Computed values

When a (10-10) slab of RuMgAs (P-62m) (11.6-Å-thick slab) is calculated with DFT (LDA) (remark: doubtful: it includes the strain energy of another functional's geometry), the surface energy is 1.60 J/m². When a neutral missing Cu atom (v_Cu) in CuNiYMg (F-43m) (32-atom cell, μ_i = μ_i(pure element)) is calculated with DFT-PBEsol, the defect formation energy is 0.31 eV.